According to r2SCAN+U, rhombohedral Au1 F6 Ni1 [R-3, #148] has an enthalpy of formation of -1.51 eV atom⁻¹.

At the r2SCAN and r2SCAN+rVV10 level, tetragonal In2 S1 Se2 [I41md, #109] (remark: signs depend on the cell's orientation) shows a Pockels tensor component r33 of -2.53 pm/V, a Pockels tensor component r13 of 0.81 pm/V and a Pockels tensor component r51 of -0.20 pm/V.

At the r²SCAN level, tetragonal ordered Ta0.5Nb0.5Mn [P4/mmm, #123] shows an a-axis resistivity at 300 K of 5.0 micro-ohm cm and a ρ_c(300 K) of 5.0 micro-ohm cm.

At the r²SCAN level, monoclinic HoTaO4 (holmium tantalate) [P2/c, #13] shows a root-mean-square displacement of Ho along one axis at 298 K of 0.061 Å, a root-mean-square displacement of Ta along one axis at 298 K of 0.055 Å and a root-mean-square displacement of O along one axis at 298 K of 0.075 Å.

At the r2SCAN+rVV10 level, triclinic Ga2 Mg1 Se2 Te2 [P1, #1] (remark: without LO-TO splitting) shows an ω_max(Γ) of 286 cm⁻¹.

According to HSE06 with spin–orbit coupling, negative charge carriers (e⁻) in monoclinic Ir1 Si1 Te1 [P21/c, #14] has a maximum power factor divided by relaxation time at 300 K of 28 ×10¹⁰ W/(m K² s), a maximum power factor divided by relaxation time at 600 K of 58 ×10¹⁰ W/(m K² s) and a maximum power factor divided by relaxation time at 900 K of 73 ×10¹⁰ W/(m K² s).

At the r²SCAN level, orthorhombic Hg1 S2 Zn1 [Pmn21, #31] shows a high-frequency relative permittivity of 6.89, an ε_ion of 6.66, a refractive index n of 2.62, a birefringence magnitude of 0.079, a sub-gap reflectivity R of 0.201 and a clamped-ion polarisability of 14.3 Å³ per formula unit.

At the r²SCAN level, beta-Ge3N4 [P63/m] (at 600 K) shows a phonon thermal conductivity along the a axis of 18 W/m-K, a κ_lat (b axis) of 18 W/m-K and a κ_L along c of 48 W/m-K.